Cu3 Sc1 Se3 (R3̄), external pressure of 5 GPa by r2SCAN → reciprocal of the direction-averaged inverse hole effective mass 0.326 m0
Ga1 N5 Sc4 (I4/mmm) by SevenNet-l3i5 (machine-learned potential) → B0 198 GPa
Ge2 Pb1 Si1 Te5 (P3m1) by rev-vdW-DF2 → density 6.560 g/cc, avg. NN distance rNN 2.881 Å, unit cell dimension a 4.148 Å, mean distance between the silicon site and the 6 closest atoms 2.854 Å
Ge3Si3N8 (Pm), +3% biaxial strain in the (100) plane by PET-MAD-S 1.6+D3(BJ) (machine-learned potential) → average volume per atom 11.6 Å³/atom
hafnium orthosilicate (P6̄m2) by PBEsol → lowest q = 0 optical phonon frequency ν_opt (minus sign if imaginary) 18.09 cm⁻¹, average high-frequency dielectric constant 2.248, long-wavelength refractive index n∞ averaged over polarisation directions 1.499, birefringence n∥ − n⊥ relative to the optic axis 0.006; vs lab value: HfSiO4 (phase not stated): electronic permittivity = 3.8
STO (Pm3̄m), cell parameters taken from SrZrO₃ by PBEsol → avg. NN distance rNN 2.235 Å, mean distance between the titanium site and the 6 closest atoms 2.064 Å
Nb3 P4 Ta1 (Pmm2), (010) biaxial strain, ε = +1.2% by SCAN → theoretical energy band gap 0.00 eV
Cl1 O3 Rb1 (R3m), +1.6% strain applied along the [11̄00] axis by PBE → theoretical minimum direct energy gap 5.329 eV
Ni2 O6 S1 (P4₂/mnm) by r2SCAN → highest spin moment of any atom 1.520 Bohr magnetons
Al2 Cu1 Ni1 (P4/mmm), (001) biaxial strain, ε = +1.5% by PBEsol → mean density of states in a window of roughly ±0.2 eV centred on EF 0.254 states/eV per atom, mean magnitude of the group velocity on the Fermi surface 8.670 10⁵ m/s, strain energy 2.538 meV per atom, mean biaxial stress (tension positive) 2.195 GPa
Cr1 Nb1 O10 S2 (P4) by PBEsol → unit cell dimension a 6.435 Å, length of lattice vector c 3.818 Å, density 3.876 g/cc, avg. NN distance rNN 1.583 Å
Ag1 Re1 (Cmmm) by PBEsol → theoretical energy band gap 0.00 eV